[r²SCAN+rVV10] Al/1H-MoSe2 free-standing monolayer with a four-Se vacancy cluster made of two adjacent empty columns (one Al atom), at the site where it adsorbs: Bader charge of Al = 1.53 e, Hirshfeld moment on Al = 0.08 μB, M_tot = 1 μB, shortest aluminum–selenium distance = 2.41 angstrom, shortest aluminum–molybdenum distance = 2.50 angstrom